Simulation summary

DFT-PBEsol gives Ba1 H5 Na1 Pt1 (Imm2) a lowest principal piezoelectric d coefficient (E ∥ polar axis) of -12.3 pC/N, a maximum e31,f of 0.62 C/m² and a largest ratio of the squared effective piezoelectric coefficient e31,f to the absolute permittivity of 3.6 GPa.